Calculated properties

Ti₂Fe₂RhIrAl₂(101) surface (space group No. 115), terminated by 2 Fe over 2 Al, from the bulk band edges; DFT-HSE06; ionization potential 4.11 eV
Cs2CdSn3Se8 (space group P212121), Sn vacancy, site 4a at 0.24 0.44 0.32; r²SCAN+rVV10 with HSE06 band edges (remark: further charges may be stable); unpaired electrons (charge +2) 0.00; unpaired electrons (charge +1) 1; unpaired electrons (charge 0) 0.00; unpaired electrons (charge -1) 1; unpaired electrons (charge -2) 0.00
CsNiCl3-type cesium cadmium tribromide, silver substitutional on cadmium (Ag_Cd); DFT-HSE06; transition level above valence band (+1/0) 0.37 eV; transition level below conduction band (+1/0) 3.75 eV; transition level above valence band (0/-1) 1.19 eV; transition level below conduction band (0/-1) 2.93 eV
BaCo₂Ge₂(101) surface (space group No. 139), terminated by a half-occupied layer of Ba over Co; DFT-r2SCAN; work function 2.59 eV
SrLaMgTaO₆ (space group No. 7), lithium substitutional on magnesium (Li_Mg); r²SCAN with HSE06 band edges (remark: further charges may be stable); emission width at 300 K (electron capture at charge 0) 0.71 eV
Sc₂Pd₂In(100) surface (space group No. 127), terminated by a half-occupied layer of In over Pd; DFT-r2SCAN; work function 4.12 eV
BaCu₈P₄ (space group No. 87), neutral vacancy on the barium sublattice (V_Ba), under barium-rich conditions; DFT-r2SCAN; unrelaxed formation energy 4.02 eV; change of net moment 0.0 μB
CuAlTeS(010) surface (space group No. 9), terminated by Al over TeS, from the bulk band edges; DFT-HSE06; ionization potential 5.71 eV